| Crystal | Space group | System | Theory | Electronic DOS in a window of about ±0.2 eV centered on the Fermi energy [states/eV per atom] |
|---|---|---|---|---|
| AlAsBSb | R3m | at 4 GPa | GGA-PBE | 0.330 |